Calculated properties

| Compound | Space group | Method | Remark | Net magnetic moment [μB/atom] |
|---|---|---|---|---|
| LiNdS2 | I41/amd | r2SCAN meta-GGA | 4f moments left out | 0.00 |
| Cu$_2$NiO$_4$ | R3m, No. 160 | r2SCAN meta-GGA | - | 0.00 |
| LuPdSn | F-43m, No. 216 | r2SCAN meta-GGA | - | 0.00 |
| V(P2)(PO4) | P4/n | r²SCAN+U | - | 0.00 |
| La2NpO6 | C2/m | r2SCAN meta-GGA | the magnetic order is undecided | 0.11 |
| FeIS | I2$_1$2$_1$2$_1$, No. 24 | r2SCAN meta-GGA | - | 0.00 |
| AsTeZr | P4/nmm, No. 129 | r²SCAN+rVV10 | - | 0.00 |
| CoLuSb | F-43m, No. 216 | r2SCAN meta-GGA | - | 0.00 |